Computed values

With r2SCAN, we obtain for Al7P6Sb [Cm] a min. P–1NN distance of 2.355 angstrom and a longest P–X distance (X = first-shell neighbor) of 2.396 angstrom.